Formula & Space group & Method & Remark & Alloy formation enthalpy from the Pm-3n parent compounds V3Co and V3Pd [meV atom⁻¹] \\
\hline
cubic CoPdV6 & Pm-3 & optB88-vdW & doubtful: it includes the strain energy of another functional's geometry & 15.65 \\